DFT results

Task: estimate the r2SCAN molecular dynamics result for one impact of a neutral 6.8 eV Xe atom on clean Pt(111) (approach at 30° from perpendicular, extrapolated incoming path passing two first-layer Pt atoms at 1.11 and 1.77 Å, target temperature 0 K, depth increasing inward from the highest host atom) (remark: one trajectory, not a mean).
Answer: projectile nearest-neighbour distance after 159.7 fs 2.74 Å, projectile nearest-neighbour distance after 201.7 fs 3.18 Å, projectile nearest-neighbour distance after 237.7 fs 3.48 Å, projectile nearest-neighbour distance after 309.7 fs 4.21 Å and projectile nearest-neighbour distance after 345.7 fs 4.63 Å